Simulation summary

1. N on O's site with added F near the interface of amorphous Al2O3 on amorphous InGaZnO4, 0.2 Å into the amorphous InGaZnO4 from interface 1: HSE06 hybrid DFT (remark: one site in one model; includes a wider rearrangement of the stack; not checked against measurements) F binding energy at fixed charge state q = +2 (free-atom reference, positive = bound) 3.39 eV, F binding energy at fixed charge state q = +1 (free-atom reference, positive = bound) 3.65 eV